When the band of the bend of OH bonded to Ga and Si (one mode per cell) at the reacting site before the step Ga-O-H* + HfCl4 → Ga-O-HfCl3* + HCl (earlier: GaMe3 binds at O-H and loses Me as CH4, then H2O replaces the grafted group's Me with OH, releasing CH4 (twice)) on α-cristobalite SiO2(101) with 4.9 single silanols per nm² (1.6 nm² cell) is calculated with DFT (PBEsol) (remark: not checked against measurements; another conformer than in r2SCAN+rVV10; rough, from few k-points), the absolute IR intensity A per cell (E ∥ surface, both directions summed) is 110 km/mol. When the band of the Ge-H stretch of GeH bonded to Ge and two Si (one mode per cell) at the reacting site after the step SiHCl3(g) → SiCl3* + H* (at the two atoms of one dimer (bare Ge and bare Ge)) on clean Si(001)-2×1 (2.4 nm² cell) is calculated with DFT (PBEsol) (remark: not checked against measurements; the product may have lower forms; rough, from few k-points), the absolute IR intensity A per cell (E ∥ surface, both directions summed) is 11 km/mol. We ran rev-vdW-DF2 on the band of the wag of NH2 bonded to Si (mixed with the Si-N stretch of NH2 bonded to Hf and Si; one mode per cell) at the reacting site after the step N-H* + N-Hf(NH2)3* → (N)2Hf(NH2)2* + NH3 (earlier: HfCl4 binds at N-H and loses Cl as HCl, then NH3 replaces the grafted group's Cl with NH2, releasing HCl (three times)) on β-Si₃N₄(0001) with 6.0 NH₂/nm² and 6.0 NH/nm² (1.5 nm² surface cell) (remark: not checked against measurements; the product may have lower forms) and found that its surface-normal component of the infrared intensity per cell is 6.9 km/mol. When the band of the rock of CH3 bonded to C (mixed with the wag of CH2 bonded to C and Zn; the 2nd highest in wavenumber of 4 such; one mode per cell) at the reacting site before the step ZnEt* → Zn* + Et* (earlier: ZnEt2 dissociates at its bond to Et) on Ru(0001) with no preadsorbed species (1.0 nm² surface cell) is calculated with r2SCAN+rVV10 (remark: not checked against measurements), the surface-normal component of the infrared intensity per cell is 38 km/mol.